formula	space group	method	result
C10H8N2O8	P21/c	r2SCAN+rVV10	carbon 2p occupation number per atom 2.4; occupied C 2p band center relative to the valence band maximum -5.23 eV; hydrogen 1s occupation number per atom 0.4; occupied H 1s band center relative to the valence band maximum -6.68 eV; oxygen 2p occupation number per atom 4.7; occupied O 2p band center relative to the valence band maximum -3.62 eV
YCu₆O₈Br	Fm3̄m	r2SCAN	yttrium 4d occupation number per atom 1.1; centre of gravity of the occupied Y 4d states with respect to the Fermi energy -4.50 eV; copper 3d occupation number per atom 9.2; centre of gravity of the occupied Cu 3d states with respect to the Fermi energy -2.98 eV; bromine 4p occupation number per atom 5.7; centre of gravity of the occupied Br 4p states with respect to the Fermi energy -2.35 eV
SrCu₂Bi₂	P2₁/m	r2SCAN+rVV10	copper 3d occupation number per atom 9.8; centre of gravity of the occupied Cu 3d states with respect to the Fermi energy -3.03 eV; bismuth 6s occupation number per atom 1.8; centre of gravity of the occupied Bi 6s states with respect to the Fermi energy -11.18 eV; bismuth 6p occupation number per atom 4.0; centre of gravity of the occupied Bi 6p states with respect to the Fermi energy -3.01 eV
Ba₂AuZn₄Al₃	P4̄m2	r2SCAN	aluminum 3p occupation number per atom 3.2; centre of gravity of the occupied Al 3p states with respect to the Fermi energy -2.07 eV
AgBSe₂	P1̄	r2SCAN+rVV10	silver 4d occupation number per atom 9.9; occupied Ag 4d band center relative to the valence band maximum -3.50 eV; boron 2p occupation number per atom 2.3; selenium 4p occupation number per atom 4.3; occupied Se 4p band center relative to the valence band maximum -3.26 eV
EuAg₅In	Pnma	r2SCAN	indium 5s occupation number per atom 1.3; centre of gravity of the occupied In 5s states with respect to the Fermi energy -5.74 eV; indium 5p occupation number per atom 2.6; centre of gravity of the occupied In 5p states with respect to the Fermi energy -2.47 eV
antimonic oxide (Sb₂O₅)	Cmmm	r2SCAN	antimony 5s occupation number per atom 0.6; occupied Sb 5s band center relative to the valence band maximum -9.20 eV; antimony 5p occupation number per atom 1.1; occupied Sb 5p band center relative to the valence band maximum -5.53 eV; oxygen 2p occupation number per atom 5.1; occupied O 2p band center relative to the valence band maximum -2.83 eV
ZrTiMoRh	P4mm	r2SCAN	rhodium 4d occupation number per atom 8.3; centre of gravity of the occupied Rh 4d states with respect to the Fermi energy -2.97 eV
Na₂TlYBr₆	R3	r2SCAN+rVV10	thallium 6s occupation number per atom 2.0; occupied Tl 6s band center relative to the valence band maximum -3.23 eV; thallium 6p occupation number per atom 0.8; yttrium 4d occupation number per atom 1.6; bromine 4p occupation number per atom 5.5; occupied Br 4p band center relative to the valence band maximum -1.60 eV
LaHfSbO₆	P3̄1c	r2SCAN	lanthanum 5d occupation number per atom 1.0; occupied La 5d band center relative to the valence band maximum -2.27 eV; lanthanum 4f occupation number per atom 0.2; occupied La 4f band center relative to the valence band maximum -1.23 eV; hafnium 5d occupation number per atom 1.6; occupied Hf 5d band center relative to the valence band maximum -2.64 eV
K₂Te₄O₉	P2₁/c	r2SCAN	oxygen 2p occupation number per atom 5.0; occupied O 2p band center relative to the valence band maximum -2.54 eV
Zr₃RhZn₂	P4/mmm	r2SCAN	zirconium 4d occupation number per atom 3.3; centre of gravity of the occupied Zr 4d states with respect to the Fermi energy -2.19 eV; rhodium 4d occupation number per atom 8.3; centre of gravity of the occupied Rh 4d states with respect to the Fermi energy -3.20 eV; zinc 3d occupation number per atom 9.9; centre of gravity of the occupied Zn 3d states with respect to the Fermi energy -7.45 eV
Tb₆FeSb₂	P6̄2m	r2SCAN+rVV10	terbium 5d occupation number per atom 2.2; centre of gravity of the occupied Tb 5d states with respect to the Fermi energy -1.69 eV; iron 3d occupation number per atom 6.6; centre of gravity of the occupied Fe 3d states with respect to the Fermi energy -2.61 eV; antimony 5s occupation number per atom 1.5; centre of gravity of the occupied Sb 5s states with respect to the Fermi energy -9.79 eV
RbNaZn₂Sb₂	P3̄m1	r2SCAN+rVV10	rubidium 4p occupation number per atom 6.0; occupied Rb 4p band center relative to the valence band maximum -11.96 eV; zinc 3d occupation number per atom 10; occupied Zn 3d band center relative to the valence band maximum -7.38 eV; antimony 5s occupation number per atom 1.8; occupied Sb 5s band center relative to the valence band maximum -9.13 eV
matlockite-type lead fluoride iodide	-	r2SCAN+rVV10	fluorine 2p occupation number per atom 5.6; occupied F 2p band center relative to the valence band maximum -4.38 eV
CaPt3As	I4mm	r2SCAN	platinum 5d occupation number per atom 9.0; centre of gravity of the occupied Pt 5d states with respect to the Fermi energy -3.56 eV; arsenic 4s occupation number per atom 1.7; centre of gravity of the occupied As 4s states with respect to the Fermi energy -12.59 eV; arsenic 4p occupation number per atom 3.6; centre of gravity of the occupied As 4p states with respect to the Fermi energy -5.33 eV
La₂MoN₄	P2₁/c	r2SCAN	lanthanum 5d occupation number per atom 1.3; occupied La 5d band center relative to the valence band maximum -2.34 eV; lanthanum 4f occupation number per atom 0.2; occupied La 4f band center relative to the valence band maximum -1.41 eV; molybdenum 4d occupation number per atom 3.8; occupied Mo 4d band center relative to the valence band maximum -3.53 eV
La₂Au₂Bi	P4/mbm	r2SCAN+rVV10	lanthanum 5d occupation number per atom 2.1; centre of gravity of the occupied La 5d states with respect to the Fermi energy -2.70 eV; lanthanum 4f occupation number per atom 0.2; centre of gravity of the occupied La 4f states with respect to the Fermi energy -2.20 eV; gold 5d occupation number per atom 9.5; centre of gravity of the occupied Au 5d states with respect to the Fermi energy -5.15 eV
RhPtAgIn	F-43m	r2SCAN	indium 5s occupation number per atom 1.2; centre of gravity of the occupied In 5s states with respect to the Fermi energy -6.33 eV; indium 5p occupation number per atom 2.1; centre of gravity of the occupied In 5p states with respect to the Fermi energy -3.76 eV
Zn₂MnSe₃	Cc	r2SCAN	zinc 3d occupation number per atom 10; occupied Zn 3d band center relative to the valence band maximum -6.43 eV; manganese 3d occupation number per atom 5.3; occupied Mn 3d band center relative to the valence band maximum -2.48 eV; selenium 4p occupation number per atom 5.1; occupied Se 4p band center relative to the valence band maximum -2.49 eV
C₃H₅N₃S	P2₁/c	r2SCAN+rVV10	carbon 2p occupation number per atom 2.5; occupied C 2p band center relative to the valence band maximum -5.62 eV; hydrogen 1s occupation number per atom 0.6; occupied H 1s band center relative to the valence band maximum -6.26 eV; nitrogen 2p occupation number per atom 3.7; occupied N 2p band center relative to the valence band maximum -4.79 eV
Ba2HgNpS6	P21/c	r2SCAN+rVV10	barium 5p occupation number per atom 6.0; occupied Ba 5p band center relative to the valence band maximum -11.87 eV; mercury 5d occupation number per atom 9.9; occupied Hg 5d band center relative to the valence band maximum -6.39 eV; neptunium 6d occupation number per atom 2.9; neptunium 5f occupation number per atom 3.9
Sc₅Hf₂Zr₅	P1̄	r2SCAN	scandium 3d occupation number per atom 1.8; centre of gravity of the occupied Sc 3d states with respect to the Fermi energy -1.11 eV; hafnium 5d occupation number per atom 3.1; centre of gravity of the occupied Hf 5d states with respect to the Fermi energy -1.21 eV; zirconium 4d occupation number per atom 3.2; centre of gravity of the occupied Zr 4d states with respect to the Fermi energy -1.23 eV
La₅CuPb₃	P6₃/mcm	r2SCAN	lead 6s occupation number per atom 1.5; centre of gravity of the occupied Pb 6s states with respect to the Fermi energy -8.28 eV; lead 6p occupation number per atom 3.0; centre of gravity of the occupied Pb 6p states with respect to the Fermi energy -1.46 eV
Bi₂Cu₂InO₄S₂	I4/mmm	r2SCAN+rVV10	bismuth 6s occupation number per atom 1.7; centre of gravity of the occupied Bi 6s states with respect to the Fermi energy -9.33 eV; bismuth 6p occupation number per atom 1.5; centre of gravity of the occupied Bi 6p states with respect to the Fermi energy -4.44 eV; copper 3d occupation number per atom 9.6; centre of gravity of the occupied Cu 3d states with respect to the Fermi energy -2.45 eV
Cs₂Mn₃InF₁₂	R3̄m	r2SCAN+U	cesium 5p occupation number per atom 6.0; centre of gravity of the occupied Cs 5p states with respect to the Fermi energy -8.12 eV; manganese 3d occupation number per atom 5.0; centre of gravity of the occupied Mn 3d states with respect to the Fermi energy -3.13 eV; indium 5s occupation number per atom 0.4; centre of gravity of the occupied In 5s states with respect to the Fermi energy -7.50 eV
Sc3Co2NiSn3	P-62m	r2SCAN	scandium 3d occupation number per atom 2.0; centre of gravity of the occupied Sc 3d states with respect to the Fermi energy -1.87 eV; cobalt 3d occupation number per atom 7.9; centre of gravity of the occupied Co 3d states with respect to the Fermi energy -1.60 eV; nickel 3d occupation number per atom 8.9; centre of gravity of the occupied Ni 3d states with respect to the Fermi energy -2.12 eV
Mg₅Au₆Sn	Cmmm	r2SCAN	gold 5d occupation number per atom 9.8; centre of gravity of the occupied Au 5d states with respect to the Fermi energy -5.12 eV; tin 5s occupation number per atom 1.7; centre of gravity of the occupied Sn 5s states with respect to the Fermi energy -7.63 eV; tin 5p occupation number per atom 3.4; centre of gravity of the occupied Sn 5p states with respect to the Fermi energy -3.86 eV
Ni₈In₂As	P4/mmm	r2SCAN	nickel 3d occupation number per atom 8.9; centre of gravity of the occupied Ni 3d states with respect to the Fermi energy -1.66 eV; indium 5s occupation number per atom 1.3; centre of gravity of the occupied In 5s states with respect to the Fermi energy -6.70 eV; indium 5p occupation number per atom 2.5; centre of gravity of the occupied In 5p states with respect to the Fermi energy -3.85 eV
Ba₆N₃I₂Cl	P3̄m1	r2SCAN+rVV10	barium 5p occupation number per atom 6.0; occupied Ba 5p band center relative to the valence band maximum -12.67 eV; nitrogen 2p occupation number per atom 4.8; occupied N 2p band center relative to the valence band maximum -0.51 eV; iodine 5p occupation number per atom 5.7; occupied I 5p band center relative to the valence band maximum -3.35 eV
YMgZn2Ga2	P-3m1	r2SCAN	gallium 4p occupation number per atom 3.2; centre of gravity of the occupied Ga 4p states with respect to the Fermi energy -2.61 eV
La₆CuIn₃	Pnnm	r2SCAN	lanthanum 5d occupation number per atom 2.2; centre of gravity of the occupied La 5d states with respect to the Fermi energy -1.39 eV; lanthanum 4f occupation number per atom 0.1; centre of gravity of the occupied La 4f states with respect to the Fermi energy -0.91 eV; copper 3d occupation number per atom 9.6; centre of gravity of the occupied Cu 3d states with respect to the Fermi energy -3.47 eV